First-principles data

amorphous In-Zn-O with In:Zn = 1:2, O atom (bonded to 2 In and 2 Zn; to 2 In and 1 Zn without the defect; 3.90 Å from the defect) at interstitial H (charge -1; as H on metal; nearest metals Zn at 1.6 Å, In at 1.8 Å, Zn at 2.3 Å, Zn at 3.3 Å and In at 3.4 Å)
functional: LAK on r2SCAN geometries
remark: such values missed their lab check; a learned potential made the glass; usually not the lowest form at this charge
C_Q (e²qQ/h) of ¹⁷O: 2.90 MHz

amorphous Ga-Zn oxide (Ga:Zn = 1:1), O atom (bonded to 2 Ga and 1 Zn; 3.54 Å from the defect) at interstitial H (charge +1; as a hydroxyl; nearest metals Ga at 2.4 Å, Ga at 2.4 Å, Zn at 2.5 Å, Zn at 2.6 Å and Zn at 2.9 Å)
functional: LAK on r2SCAN geometries
remark: such values missed their lab check; a learned potential made the glass; the sign means little, as η is near 1
C_Q (e²qQ/h) of ¹⁷O: -4.44 MHz